According to GGA-PBEsol, NiPt7Al4 (Pm) has a V/N of 14.1 Å3/atom.
According to MACE-MPA-0+D3(BJ) (machine-learned potential), triclinic CdMg3S2Se2Te4Zn4 (No. 1) has a V/N of 26.7 Å3/atom.
According to rigid-ion Morse (force field), Sc2Zn2O5 (P-3m1) has a V/N of 11.5 Å3/atom.
According to r2SCAN+SOC, tetragonal AsTiZr (No. 139) has a V/N of 17.7 Å3/atom.
At the r2SCAN+rVV10 level, tetragonal FeLaSi3 (No. 107) shows a V/N of 16.8 Å3/atom.
According to r²SCAN, trigonal Ag6InSr2 (No. 164) has a V/N of 23.2 Å3/atom.
According to PET-OMat-S (machine-learned potential), tetragonal ordered Sn0.8Ge0.2Te (No. 79) has a V/N of 32.1 Å3/atom.
According to GGA-PBEsol, tetragonal As2CsRh2 (No. 139) has a V/N of 23.3 Å3/atom.
According to PET-OMat-S (machine-learned potential), orthorhombic AgAlCu2 (No. 59) has a V/N of 13.9 Å3/atom.
At the GGA-PBEsol level, CaMnSb2 (P4/nmm) (remark: not the ground state) shows a V/N of 23.5 Å3/atom.
At the r²SCAN level, CdHg2S3 (Cc) shows a V/N of 25.9 Å3/atom.
At the r²SCAN level, CaCdOS (Pmm2) shows a V/N of 18.3 Å3/atom.
According to r²SCAN, cubic AgAu4In4Ni7 (No. 215) has a V/N of 14.9 Å3/atom.
According to PBEsol+D3(BJ), cubic H2Na6SeTe (No. 225) has a V/N of 18.3 Å3/atom.
According to GGA-PBEsol, cubic F6Fr2InNa (No. 225) has a V/N of 18.2 Å3/atom.
At the r2SCAN+D3(BJ) level, monoclinic In2SSb2Se (No. 6) shows a V/N of 31.9 Å3/atom.
At the r2SCAN+D3(BJ) level, tetragonal ordered Nb2Se0.25S0.75 (No. 107) shows a V/N of 17.4 Å3/atom.
At the r2SCAN+D3(BJ) level, orthorhombic Al3Pd (No. 62) shows a V/N of 16.0 Å3/atom.
According to r²SCAN, Ni8Ga2Sb (C2/m) has a V/N of 11.7 Å3/atom.
At the GGA-PBEsol level, monoclinic Al12Co2Ni (No. 12) shows a V/N of 14.9 Å3/atom.
At the MACE-MPA-0 (machine-learned potential) level, RuCo2PtAl4 (R-3m) shows a V/N of 12.9 Å3/atom.
According to r²SCAN, rhombohedral HgS3SeZn3 (No. 160) has a V/N of 21.8 Å3/atom.
At the HSE level, cubic Co2MnTa (No. 225) shows a V/N of 13.6 Å3/atom.
According to SevenNet-0 (machine-learned potential), cubic F5H3Ti4 (No. 215) has a V/N of 9.3 Å3/atom.
At the PET-OMAD-S+D3(BJ) (machine-learned potential) level, hexagonal SnTe2Zn (No. 186) shows a V/N of 30.1 Å3/atom.
At the HSE level, tetragonal CuNaS4SnZn (No. 82) shows a V/N of 22.4 Å3/atom.
According to PET-OMat-S (machine-learned potential), Ti6CoCu (I4/mmm) has a V/N of 15.4 Å3/atom.
At the r²SCAN level, triclinic C2Cr3HfN2 (No. 2) shows a V/N of 9.3 Å3/atom.
According to PET-OMAD-S (machine-learned potential), CsCuCdSeS (C2/m) has a V/N of 27.3 Å3/atom.
At the r2SCAN+D3(BJ) level, TaNbPt3S2Se8 (Cm) shows a V/N of 21.3 Å3/atom.
According to GGA-PBEsol, monoclinic Cd5HgO6 (No. 12) has a V/N of 13.1 Å3/atom.
At the GGA-PBEsol level, VGaO2 (R-3m) shows a V/N of 10.7 Å3/atom.